First-principles data

| crystal | case | method | remark | result |
|---|---|---|---|---|
| an O vacancy with added H near the interface of monoclinic HfO2(001) on amorphous SiO2 | 0.5 Å into the monoclinic HfO2 from interface 2 | HSE06 hybrid DFT | one site in one model; this method missed its lab check | isotropic HFCC (29Si) of the atom with the largest spin population, charge state 0 -1302.4 MHz |
| a C vacancy near the interface of SiO2 on 4H-SiC(11-20) | 6.9 Å into the 4H-SiC from interface 1, at a site bonded to 4 Si | HSE06 hybrid DFT | one site in one model; this method missed its lab check | isotropic HFCC (29Si) of the atom with the largest spin population, charge state +1 -118.4 MHz |
| Si monovacancy near the interface between Si2N2O and Si(001) | 9.0 Å deep on the Si side of interface 2, 4 Si bonds at the site | HSE06 hybrid DFT | one site in one model; the defect moves or rebonds away from this site; this method missed its lab check | isotropic HFCC (29Si) of the atom with the largest spin population, charge state -1 -259.0 MHz |
| missing C atom near the Al2O3/4H-SiC(0001) interface | Si-coordinated site (CN = 4) in 4H-SiC, d = 1.4 Å from interface 1, (0001) Si face in contact with Al2O3 | HSE06 hybrid DFT | one site in one model; the defect moves or rebonds away from this site; this method missed its lab check | isotropic HFCC (29Si) of the atom with the largest spin population, charge state +1 -105.9 MHz |
| interstitial H near the Si4O5N2/Si(001) interface | 0.0 Å deep in the amorphous Si4O5N2 measured from interface #1, number of Si bonds 1 for charge +1 e and 1 for charge -1 e | HSE06 hybrid DFT | one site in one model; its rebonding leaves an atom further out short of a bond; this method missed its lab check | isotropic HFCC (29Si) of the atom with the largest spin population, charge state 0 -252.9 MHz |